## phosphorus diffusion along the Σ5 (310)[001] symmetric tilt grain boundary in fcc copper
DFT (r2SCAN) results
remark: this method missed its lab check
relative stability of substitutional P (energy above the lowest-energy P state there): 0.00 eV
relative energy of the substitutional P–vacancy pair on Cu sites, referenced to the most stable P state there: 0.38 eV
excess energy of interstitial or interstitialcy P over the most favorable P state there: 0.10 eV